Simulation summary

- an O vacancy with added 2 H near the interface of amorphous Al2O3 on amorphous SiO2, 5.2 Å into the amorphous Al2O3 from interface 1: TASK (remark: one site in one model; one charge is only metastable; the glass itself may hold the carrier; the passivant doesn't stay bonded at the defect; includes a wider rearrangement of the stack; the same calculation in HSE06 missed its lab check) (+2/+1) charge transition level above the VBM of amorphous Al2O3 6.35 eV